Computed values

HSE06@PBE gives orthorhombic tantalum pentoxide (Ta2O5) (Pmmn, no. 59) a computed energy gap of 4.11 eV. Experiment gives Ta2O5 (phase not stated) a band gap of 4.0 eV.
DFT-PBEsol predicts that rhombohedral NbTaLiNaO6 (R3, no. 146) (remark: doubtful) has a CBM effective mass of 2.90 m₀.
DFT (LDA) predicts that a sheet of NbSSe (P63mc) (1 layer) (remark: doubtful) has a vacuum work function of 6.07 eV.
MACE-MPA-0 (machine-learned potential) predicts that the hexagonal delafossite CuScO2(11-20) surface (6.4 Å thick) has a surface formation energy of 0.97 J/m².